Computed values

## methylated a-SiO₂ representing SiOCH, with surface densities of 2.8 nm⁻² for Si-CH₃ and 1.4 nm⁻² for OH, tricarbonyl(trimethylenemethane)ruthenium adsorbed on a full inhibitor layer of octylphosphonic acid (bound by OctPO3H2 + OH* → PC8H18O3* + H2O; 0.7 per nm²), 1.45 nm² supercell
transition-state theory on HSE06-D3(BJ)//r2SCAN+rVV10 results
remark: not checked against measurements; one patch of a glass that a learned potential made; the slab may have a lower form; with estimated vibrations
Arrhenius activation energy Ea,des for desorption of the intact molecule, T = 250 °C: 0.61 eV
decadic logarithm of the molecular desorption rate constant in s⁻¹ at 150 °C: 10.3
decadic logarithm of the molecular desorption rate constant in s⁻¹ at 250 °C: 11.7
decadic logarithm of the molecular desorption rate constant in s⁻¹ at 350 °C: 12.6